{"formula": "LaYCu2Si2", "sg": "P-3m1", "xc": "r²SCAN", "elastic shear modulus [GPa]": 56.3, "E-modulus [GPa]": 141, "Poisson's ratio (μ)": 0.25, "density ρ [g/cm³]": 5.69, "bulk modulus [GPa]": 91.8, "Ranganathan–Ostoja-Starzewski anisotropy index": 0.65}
{"formula": "AcCoOsO6", "sg": "P312", "xc": "r2SCAN+U", "magnetic moment [μ_B/atom]": 0.22}
{"formula": "Sc2MoRh5B2", "sg": "P4/mbm", "xc": "r²SCAN", "mean Bader atomic volume of scandium [Å3]": 10.0, "mean Bader atomic volume of molybdenum [Å3]": 14.8, "mean Bader atomic volume of rhodium [Å3]": 17.2, "mean Bader atomic volume of boron [Å3]": 7.4}
{"formula": "Ir3 Mn1 V2", "sg": "Cmmm, No. 65", "xc": "r²SCAN", "3d orbital population per V atom (occupied states)": 3.8, "EF-referenced center of mass of the occupied V 3d partial DOS [eV]": -2.37, "3d orbital population per Mn atom (occupied states)": 5.6, "EF-referenced center of mass of the occupied Mn 3d partial DOS [eV]": -2.85, "5d orbital population per Ir atom (occupied states)": 8.0, "EF-referenced center of mass of the occupied Ir 5d partial DOS [eV]": -3.45}
{"formula": "O9 Sr2 V3", "sg": "P2₁/c, No. 14", "xc": "r2SCAN+U shifted to the HSE06 gap", "index of refraction at 589 nm along a principal axis tilted 10° from a": 2.06, "refractive index n along [010] at λ = 589 nm": 2.07, "refractive index at 589 nm nearly normal to the ab plane": 2.10}
{"formula": "LaTaN3", "sg": "Cm", "xc": "r²SCAN", "Bader partial charge averaged over La sites [e]": 1.94, "Bader partial charge averaged over Ta sites [e]": 2.52, "Bader partial charge averaged over N sites [e]": -1.49}
{"formula": "chantalite (CaAl₂SiO₄(OH)₄)", "xc": "r²SCAN", "elastic shear modulus [GPa]": 64.8, "E-modulus [GPa]": 161, "Poisson's ratio (μ)": 0.24, "density ρ [g/cm³]": 2.98, "bulk modulus [GPa]": 102, "Ranganathan–Ostoja-Starzewski anisotropy index": 0.10, "lab value": "density = 2.8 g/cm³ (chantalite, tetragonal)"}
{"formula": "Ga3 Ge1 La2", "sg": "Fmmm, No. 69", "xc": "r²SCAN", "g(EF) [per eV per atom]": 0.36}
{"formula": "In3 Pt2 Y2", "sg": "C2/m, No. 12", "xc": "r²SCAN", "real part of the dielectric constant at a wavelength of 633 nm": -4.8, "dielectric loss factor ε″ at 633 nm wavelength": 17}
{"formula": "Cr1 Ni1 Pt2", "sg": "Pmmm, No. 47", "xc": "r²SCAN", "Fermi-level DOS including spin-orbit effects [per eV per atom]": 0.86, "cohesive energy with SOC [eV per atom]": 4.87}
{"formula": "Ca1 Mg4 Sr3", "sg": "P4/mmm, No. 123", "xc": "r²SCAN", "remark": "metallic, and in good metals electrons carry most of the heat", "B/G": 1.63, "P-wave velocity VP [km s⁻¹]": 4.13, "transverse sound velocity [km s⁻¹]": 2.40, "average elastic wave velocity vm [km s⁻¹]": 2.66, "ΘD [K]": 241, "amorphous limit of the lattice thermal conductivity [W/(m·K)]": 0.46}
{"formula": "La5FeRe3O16", "sg": "P-1", "xc": "r²SCAN", "mean local plus induced spin moment per Fe atom [μ_B]": 4.04}